DFT results

Task: estimate the r2SCAN result for neutral vanadium on the Nb site (site 1 of 2) in monoclinic Ta4Nb3VC8 (P2/m, No. 10) (32-atom simulation cell, with respect to the elemental phases).
Answer: formation energy 0.51 eV

Task: estimate the r2SCAN result for the point defect Zr_Ta (next to 12 Cr, 3 Hf and 1 Ta) in trigonal HfTa2Cr8Al (P3m1, No. 156) (1 of 6 replaced).
Answer: substitution energy 0.56 eV

Q: What does WC give for tetragonal Ta2AuAl (P4mm, No. 99) (remark: doubtful: it includes the strain energy of another functional's geometry)?
A: The formation energy is -0.17 eV per atom.

Task: estimate the PBEsol result for a (10-11)-oriented film of MgZr2 (about 14 Å thick, with indium in place of the outermost magnesium).
Answer: work function 3.95 eV

Q: What does HSEsol give for orthorhombic CrZrTaC3 (Imm2, No. 44)?
A: The density of states within about 0.2 eV of the Fermi level is 0.129 states/eV per atom, the spin polarisation near the Fermi level is 12.27 % and the largest spin moment on one atom is 2.578 μB.

Task: estimate the SevenNet-l3i5 (machine-learned potential) result for HfTi2C2 (R-3m).
Answer: lowest optical phonon at the zone centre (negative if imaginary) 156.9 cm⁻¹

Task: estimate the HSE06 result for monoclinic ordered Cd0.25Zn0.75S(010) (Cm, No. 8) (5.8 Å thick film).
Answer: ionization energy 6.79 eV

Task: estimate the LDA result for orthorhombic Sr2Pd2Ga(100) (Immm, No. 71) (4.3 Å thick film).
Answer: work function 2.21 eV

Q: What does optB88-vdW give for the point defect Sb_Nb in A15 Nb3Ge (1 of 24 replaced) (remark: doubtful: it includes the strain energy of another functional's geometry)?
A: The substitution energy is 0.64 eV.

Q: What does PBEsol+DMFT give for CoPd (P3m1)?
A: The largest lasting moment of a d shell in the paramagnet is 1.397 μB and the largest instantaneous moment of a d shell is 1.854 μB.

Q: What does PET-OMat-S (machine-learned potential) give for the point defect Ni_Mn (site 1 of 2) in rhombohedral RuMn3S6 (R-3, No. 148) (1 of 9 replaced) (remark: not the ground state)?
A: The substitution energy is 0.82 eV.

Q: What does r2SCAN give for a neutral Ti-on-Ir antisite in ScTiIrNi (F-43m) (32-atom cell, from the pure elements)?
A: The formation energy is 2.53 eV.

Task: estimate the HSE06 result for triclinic Mg3BeCd2Se6 (P1, No. 1).
Answer: mean distance from Mg to its 4 nearest neighbours 2.564 Å

Task: estimate the PBEsol result for As substituting for N in NiCN2 (Cmcm) (1 in 16).
Answer: net spin moment of the cell 0.029 μB and largest spin moment on one atom 1.177 μB

Q: What does r2SCAN give for rhombohedral NaYTl2Cl6(11-20) (R-3, No. 148) (11.3 Å thick film)?
A: The electron affinity is 3.01 eV.

Q: What does LDA+U+SOC give for tetragonal CmCdO2 (P4/mmm, No. 123)?
A: The largest spin moment on one atom is 6.439 μB and the largest orbital moment on one atom, in size is 0.104 μB.

Q: What does SCAN+rVV10 give for the (001) surface of ZrTiN2 (I41/amd) (10.9 Å film)?
A: The work function is 2.37 eV.

Q: What does vdW-DF2 give for a neutral Ti vacancy (site 3 of 4) in Ti5VC3 (Cmmm) (36-atom cell)?
A: The density of states within about 0.4 eV of the Fermi level is 0.779 states/eV per atom.

Q: What does HSE06 give for the point defect N_O in A-site-ordered perovskite LaRu4Cu3O12 (1 of 24 replaced) (remark: doubtful: the cells may differ in a second way, such as a distortion that only some of them made, so their differences needn't come from the stated change)?
A: The density of states within about 0.4 eV of the Fermi level is 0.273 states/eV per atom.

Q: What does TM give for orthorhombic CaPtH4(100) (Immm, No. 71) (7.7 Å thick film)?
A: The computed smallest direct gap is 1.993 eV.

Q: What does LDA give for the (100) surface of BaIrGe (P4/nmm) (8.4 Å film) (remark: doubtful)?
A: The density of states within about 0.2 eV of the Fermi level is 0.427 states/eV per atom.

Q: What does LDA give for the point defect S_i[0] in rhombohedral SrLaAsS (R3m, No. 160) (28-atom simulation cell, with respect to the elemental phases) (remark: doubtful: it includes the strain energy of another functional's geometry)?
A: The formation energy is -0.20 eV.

Task: estimate the TPSS result for a freestanding sheet of orthorhombic SnTeS4 (Pmn2_1, No. 31) (layer count 3).
Answer: electron affinity 5.08 eV

Task: estimate the WC result for the (100) surface of YPd2Au8 (C2/m) (21.6 Å film).
Answer: density of states within about 0.2 eV of the Fermi level 0.389 states/eV per atom